Calculated properties

Y4Ni3In16 (P4/mmm) | r2SCAN | reflectance (450 nm): 63 % | reflectance (550 nm): 65 % | reflectance (633 nm): 63 % | reflectance (650 nm): 63 %